At the HSEsol level, monoclinic Mg8Cd16TeSe16S7 (space group No. 6) shows a formation energy of -0.97 eV per atom.